r2SCAN with spin-orbit coupling gives Cs4Ba3Bi(CO3)4SeF3 (space group Pm) a VBM spin splitting (r2SCAN) of 115 meV, a VBM k-linear spin-splitting strength (r2SCAN+SOC) of 3.30 eV Å, a proportion of Rashba-type spin texture at the VB edge calculated with r²SCAN of 49 %, a proportion of spin along one axis at the top of the valence band (r2SCAN meta-GGA) of 100 % and an overall uniaxial spin fraction at the valence band maximum in r²SCAN of 100 %.